Task: estimate the PBE result for Pt(111)-supported Pd<sub>3</sub>Zn with an applied strain of +0.5% at 240 °C.
Answer: lowest exchange energy with the second layer -0.43 eV, CO adsorption energy -1.84 eV, M-CO stretch of atop CO 454 cm⁻¹ and C-O stretch of atop CO 2052 cm⁻¹